When substitutional Pt at the Co site 0.9 Å below the Co/Si-terminated CoSi(100) surface is calculated with BEEF-vdW on rescaled rev-vdW-DF2 geometries (remark: the same calculation in rev-vdW-DF2 missed its lab check on pure metals), the E_segr from a like site at 4.3 Å depth to this site (negative if exothermic) is -0.73 eV.
When a surface O atom (bonded to H and Si, and to Mg of the adsorbate; 0.1 Å below the adsorbate-free surface's top heavy atom) beside the adsorbed product of the step Mg-O-H* + Hf(NMe2)4 → Mg-O-Hf(NMe2)3* + HNMe2 (earlier: MgCp2 binds at O-H and loses Cp as CpH, then H2O replaces the grafted group's Cp with OH, releasing CpH) on α-cristobalite SiO2(101) with 4.9 single silanols per nm² (coverage 0.61 per nm²) is calculated with r2SCAN+rVV10 (remark: the product may have lower forms), the O-H bond distance is 0.97 angstrom, the O-Si bond distance is 1.67 angstrom and the distance from surface O to the bonded Mg atom of the adsorbate is 2.08 angstrom.
We ran HSE06 hybrid DFT on an N vacancy near the Si3N4/GaN interface, polar faces of GaN (6.0 Å into the GaN from interface 2, the N face, (000-1), of GaN against Si3N4, at a site bonded to 4 Ga) (remark: one site in one model; a metastable level; this method missed its lab check) and found that its vertical transition level relative to the valence band maximum of GaN, q = +2 → +1 is 1.21 eV, its Franck-Condon shift in the final state of the +2 → +1 charge transition is 0.91 eV and its mass-weighted distortion ΔQ (+2/+1) is 3.5 amu^½ Å.
We ran ωB97M-V/SMD//B3LYP-D4 with no outer waters on aqueous [La(HO2)3(H2O)3] (roughly tricapped trigonal prismatic, singlet, ligand bound by 3 O and 3 OH, protonated at coordinated O ×3; ligand, in any protonation state: peroxide) and found that its highest occupied MO energy is -9.082 eV, its E(LUMO) (may correspond to a diffuse state) is 0.492 eV, its ΔG_solv (implicit solvent) is -293.6 kJ mol⁻¹ and its dipole magnitude is 13.04 D.
We ran PBEsol ΔSCF on r2SCAN+rVV10 geometries on an I atom (bonded to Hf, and to 3 Ru of the surface; one of 2 alike) of intact adsorbed HfI4 on bare Ru(0001) (coverage 0.99 per nm²) (remark: its lab check passed, but had no case like this; partly dissociated, with a bond stretched by over 18%) and found that its EB(I 3d5/2) (EF = 0, calibrated to one experimental line) is 620.33 eV.
When the gas-phase dissociation GaHI2 → GaHI + I is calculated with PBE0-D3(BJ)//ωB97X-D3(BJ) (remark: not checked against measurements), the dissociation energy at 0 K is 3.03 eV.
We ran transition-state theory on optB88-vdW//r2SCAN+rVV10 on the reaction [C5H7O2]* + MoO2Cl2 → Cl* + [C5H7O2]MoO2Cl* at a full inhibitor layer of acetylacetone (enol) (bound by Hacac + OH* → C5H7O2* + H2O; 3.6 per nm²), less one molecule per cell, on amorphous Al2O3 with 7.2 OH/nm² (1.11 nm² cell, gas at 10 Pa) (remark: not checked against measurements; a surface atom is drawn up, over an unknown barrier; from a constrained structure, not a true saddle; one patch of a glass that a learned potential made; the slab has a lower form; the top may be a constrained point on the way into the layer; with estimated vibrations) and found that its decadic logarithm of the rate coefficient in s⁻¹ for reaction out of the adsorbed state at 400 °C is 7.6.
When vacancy-assisted diffusion of substitutional Al on B sites in BN (space group F-43m, No. 216) (path: the lowest for long-range travel, charge -3) is calculated with DFT (PBEsol) (remark: a rival form or path lies close; not checked against measurements), the pressure derivative of the migration barrier, dE_m/dP is 0.3 Å^3, the rate of change of the diffusion barrier with equibiaxial tensile strain in the (001) plane, lowest value over orientations is -112 meV/%, the maximum ∂Em/∂ε_biax over orientations, (001) plane, tensile strain positive is 178 meV/%, the smallest signed change in migration barrier per unit tensile strain over all orientations, uniaxial stress along [110] is -86 meV/% and the highest change in migration barrier per unit tensile strain over all orientations, uniaxial stress along [110] is 102 meV/%.
When wurtzite Ga0.75Sc0.25N doped with 25% Al on the cation sites (stress-free, one quasi-random Ga24Sc12Al12N48 cell, uniform polarization reversal through the layered hexagonal structure) is calculated with DFT (PBEsol) (remark: not checked against measurements), the polarization reversal barrier is 196.9 meV per formula unit and the energy offset of the reversed-polarization state from the starting state, without dopant migration is 1.7 meV per formula unit.
We ran ωB97M-V/SMD//B3LYP-D4 on the aqueous cleavage of the Si-O bond of Si((CH2)3NH2)(OH)2-OSiH3 (a cluster model of a low-k film or a silane's monolayer) by water (3 further explicit waters, in pure water, associative path) (remark: this method missed its lab check) and found that its Gibbs free energy of association of the separated reactants into the reactant complex at 25 °C is 9.4 kJ mol⁻¹, its first transition-state free energy referenced to the reactants at infinite separation (silicon–oxygen bond formation, 25 °C) is 64.5 kJ mol⁻¹, its ΔG of the first intermediate (adduct) vs. separated reactants at 25 °C is 63.1 kJ mol⁻¹, its Gibbs free energy of the second intermediate (adduct) relative to the separated reactants at 25 °C is 52.2 kJ mol⁻¹, its ΔG(TS3, Si–O cleavage) vs. separated reactants at 25 °C is 61.5 kJ mol⁻¹ and its product-complex free energy at 25 °C, referenced to the free reactants is 16.4 kJ mol⁻¹.
We ran optB88-vdW//rev-vdW-DF2 on C2H5(ads) → CH3(ads) + CH2(ads) on Mo5Si3(110) with Si termination (remark: the same calculation in rev-vdW-DF2 missed its lab check) and found that its energy barrier for the surface reaction from the adsorbed initial state is 2.25 eV.
We ran r2SCAN with HSE06 band edges on the point defect Sr_In in ZnInGaO4 (space group R3m, No. 160) (remark: a further charge may be stable; this method missed its lab check) and found that its highest stable charge q is 0.00 e and its q_min (lowest stable charge state) is -1 e.